Simulation summary

Within GGA-PBEsol, tetragonal MoNb5 [P4/mmm] is found to have a density of states within about 0.2 eV of the Fermi energy of 1.147 states/eV per atom, a polycrystalline shear modulus in the Voigt-Reuss-Hill approximation of 43.88 GPa, a VRH Young's modulus of 122.5 GPa, a C11 of 305.4 GPa, a C12 of 146.9 GPa and a C13 of 143.2 GPa. Within HSE12, the (100) surface of HfZrAg [P4/nmm] (4.6 Å film) is found to have a density of states within about 0.2 eV of the Fermi energy of 0.768 states/eV per atom. a tetragonal Ir8Ru(1 1 0) slab [I4/mmm] (11.5 Å film) was studied in HSE, where its density of states within about 0.2 eV of the Fermi energy equals 0.773 states/eV per atom. Within HSE, a tetragonal ZnFe4Hf5(1 1 0) slab [P4/mmm] (8.8 Å film) is found to have a density of states within about 0.2 eV of the Fermi energy of 0.556 states/eV per atom. Within DFT-LDA, a tetragonal Co4Rh(1 0 1) slab [I4/mmm] (10.1 Å film) is found to have a density of states within about 0.2 eV of the Fermi energy of 1.510 states/eV per atom, a spin polarization around the Fermi energy of -38.33 % and a maximum local spin moment of 1.840 μB. The (001) surface of SrLa4Se5 [I4/mmm] (15.1 Å film) was studied in r2SCAN+D3(BJ), where its density of states within about 0.2 eV of the Fermi energy equals 0.422 states/eV per atom. Within BEEF-vdW, an orthorhombic In4AuPdSr2(0 1 0) slab [Amm2] (11.4 Å film) (remark: doubtful) is found to have a density of states within about 0.2 eV of the Fermi energy of 0.575 states/eV per atom. Within HSE, the (001) surface of InAl8 [I4/mmm] (4.0 Å film) (remark: doubtful) is found to have a density of states within about 0.2 eV of the Fermi energy of 0.442 states/eV per atom.